First-principles data

We ran r2SCAN on Sr3Ir2O9 (R-3c) and found that its total magnetic moment per atom is 0.0 Bohr magnetons per atom.
We ran HSE06+D3 on orthorhombic BiNbO4 and found that its total magnetic moment per atom is 0.0 Bohr magnetons per atom.